DFT results

formula, system, theory, remark, result
α-cristobalite SiO2(101) surface with 4.9 single silanol groups/nm², "reaction O-SiH2(NEt2)* + H2O2 → O-SiH2(OOH)* + HNEt2 (co-reactant's ligand exchange; following O-H* + SiH2(NEt2)2 → O-SiH2(NEt2)* + HNEt2; the grafted Si is bonded to one O of the surface), periodic cell with a 1.63 nm² cross section", HSE06-D3(BJ)//r2SCAN+rVV10 with a ωB97M-V cluster correction, r2SCAN+rVV10 missed its lab check on barriers; other bonds change too, "forward barrier from the adsorbed state 0.48 eV; E(TS) − E(separated reactants) -0.15 eV; reverse activation barrier E_a,r with respect to the adsorbed products 0.88 eV; effective barrier with desorption included (largest climb from any state to a later one along the reaction path) 0.75 eV"
(111)-oriented germanium in which every top surface atom carries one H atom, "etch step (*Ge)GeF3 + HCl(g) → *GeH + GeClF3(g) (HCl breaking the last Ge-Ge back bond; once the site has reacted with 2 HF), periodic slab with a lateral area of 1.25 nm²", HSE06-D3(BJ)//r2SCAN+rVV10 with a ωB97M-V cluster correction, r2SCAN+rVV10 missed its lab check on barriers; its electronic state is in doubt, forward barrier from the adsorbed state 2.77 eV; ΔE‡ measured from the separated reactants 2.46 eV
"F/NH-terminated β-Si3N4(0001) (6.0 F/nm², 6.0 NH/nm²)", "etch step (*N)2(*NH)SiF + FNO(g) → (*N)2SiF2 + *NH(NO) (FNO breaking the Si-N back bond (to *NH)), periodic slab with a lateral area of 1.50 nm²", RPBE//r2SCAN+rVV10, r2SCAN+rVV10 missed its lab check on barriers; a lower path may exist, forward barrier from the adsorbed state 1.86 eV; ΔE‡ measured from the separated reactants 1.94 eV; reverse barrier from an intermediate 0.13 eV; overall activation barrier ΔE‡ (largest uphill difference between any state and a subsequent one) 1.94 eV
"Si(100)-(2×1), with one Cl on each dimer atom", "etch step (*O)2(*SiCl)SiCl → the surface without it + SiCl2(g) (SiCl2 leaving, with its neighbour's Cl; O inserted in two of its back bonds), 1.18 nm² cell", RPBE//r2SCAN+rVV10, r2SCAN+rVV10 missed its lab check on barriers; a spin crossing wasn't calculated; for the first to leave a perfect terrace; its electronic state is in doubt; other bonds change too; the saddle covers only part of the step, energy barrier 2.79 eV
Si0.5Ge0.5(100)-2×1 with one F saturating the dangling bond of each dimer atom, "etch step F2(g) → F (on a further Ge and a further Si) + F (on the site's neighbour Si), with the surface's Ge-Si parted (the first reaction of F2 near the Ge-Si dimer bond of (*Ge)(*Si)(*SiF)GeF), at a site with one Ge that starts bonded to F at 1.75, Si at 2.40, Si at 2.47 and Ge at 2.44 Å, 1.22 nm² cell", rev-vdW-DF2//r2SCAN+rVV10, r2SCAN+rVV10 missed its lab check on barriers; another bond may react more easily; one random arrangement of the alloy; the saddle may be that of another motion, forward barrier from the adsorbed state 0.04 eV; ΔE‡ measured from the separated reactants -0.11 eV; reverse barrier 6.29 eV; overall activation barrier ΔE‡ (largest uphill difference between any state and a subsequent one) 0.04 eV